Calculated properties

Si(100)-(2×1) with one H on each dimer atom and adsorbed Co(CO)3(NO), coverage 0.85 per nm², reacted: 1 of its O on 1 Si, its N on 1 Si, inserted into a surface bond, and in the surface 1 Si-Si bond opened by r2SCAN+rVV10 (remark: not checked against measurements; other products may be lower) → adsorption energy with surface reaction, referenced to the gas-phase molecule (exothermic negative) -0.54 eV
HfCp(NMe2)3 adsorbed on amorphous SiO2 with 4.1 OH per nm², coverage 0.69 per nm², reacted: HfC11H24N3 (with H from the surface, on O) by RPBE-D3//r2SCAN+rVV10 (remark: the same calculation in r2SCAN+rVV10 missed its lab check; one small patch, and a learned potential made the glass; the surface is metastable, as it has a lower form; other products may be lower) → adsorption energy with surface reaction, referenced to the gas-phase molecule (exothermic negative) -2.48 eV